First-principles data

Formula, Case, Functional, Remark, Result
"Ru(0001), with a quarter layer of O in hcp hollows (2×2)", "intact adsorbed PH3, coverage 0.99 per nm²", r2SCAN on r2SCAN+rVV10 geometries, "at best metastable, as a reacted form is lower", work function with the adsorbate 4.65 eV
gas-phase reaction SiCl3OCH(CH3)2 → CH3CHCH2 + SiCl3OH, -, transition-state theory on PBE0-D3(BJ) with Lindemann falloff, the same calculation in ωB97M-V missed its lab check on main-group rates, "log10 of the rate constant in s⁻¹ (300 °C, in 100 Pa of N2) -6.0"
the aqueous equilibrium [Cr(H2O)6]³⁺ + HPO4²⁻ ⇌ [Cr(HPO4)(H2O)5]⁺ + H2O, "ligand, in any protonation state: phosphate", ωB97M-V/C-PCM//B3LYP-D4 with no outer waters, the same calculation in ωB97M-V/SMD missed its lab check, log10 of the binding constant at 25 °C 41.2
In_Sn point defect in suspended monolayer SnO, -, r2SCAN+rVV10 + spin-orbit coupling, such values missed their lab check, transition level above valence band (+1/0) 0.23 eV; transition level below conduction band (+1/0) 3.17 eV; transition level relative to the vacuum level (+1/0) -5.63 eV; transition level above valence band (0/-1) 1.55 eV; transition level below conduction band (0/-1) 1.86 eV; transition level relative to the vacuum level (0/-1) -4.31 eV